Compound  System  Method  Remark  Unpaired electrons (charge +4)  Unpaired electrons (charge +1)  Unpaired electrons (charge 0)  Unpaired electrons (charge -1)  Unpaired electrons (charge -2)  Local moment on the C atom (charge +1, in its PAW sphere) [μB]
MgO  C at the O position  r²SCAN  the spin is unsure  0.0  3  2  1  0.0  1.23